Calculated properties

- unsupported 5-cation-layer ZrO₂ (101) slab cleaved from the tetragonal P42/nmc phase, indexing cell: 3.6 × 3.6 × 5.2 Å, adsorbates: none: r²SCAN+rVV10 (remark: not checked against measurements) average bond length of 3-fold coordinated surface O 2.24 Å, mean Bader charge qB of μ_3-O at the surface -1.34 e, average bond length of 4-fold coordinated surface O 2.21 Å, mean Bader charge qB of μ_4-O at the surface -1.34 e
- a free-standing (100) film of 5 cation layers cut from tetragonal (P42/nmc) Hf0.5Zr0.5O2, indexed on a 3.6 × 3.6 × 5.2 Å cell, Hf and Zr in alternate planes, bare: r²SCAN+rVV10 (remark: not checked against measurements) average bond length of 3-fold coordinated surface O 2.16 Å, mean Bader charge qB of μ_3-O at the surface -1.32 e
- substrate-free HfO₂ film 2 cation layers thick, cut parallel to the (111) plane of the cubic Fm-3m crystal, pristine surface: r²SCAN+rVV10 (remark: not checked against measurements) average bond length of 3-fold coordinated surface O 2.20 Å, mean Bader charge qB of μ_3-O at the surface -1.35 e, average bond length of 4-fold coordinated surface O 2.16 Å, mean Bader charge qB of μ_4-O at the surface -1.33 e